First-principles data

Within HSE06, Ba4NiAgO8 (Cmmm) is found to have a maximum atom-resolved spin moment of 0.136 μB.

Within optB88-vdW, ordered Hf₀.₈Zr₀.₂Co (No. 123) is found to have a maximum atom-resolved spin moment of 0.766 μB.

Within LDA, MgVO₃ (No. 63) is found to have a maximum atom-resolved spin moment of 0.971 μB.

Na₂MnF₆ (No. 162) (magnetic moments reversed on every other (112̄0) plane) was studied in r²SCANh, where its maximum atom-resolved spin moment equals 2.620 μB and its total energy relative to the ferromagnetically initialized calculation equals -0.08 meV per Mn atom.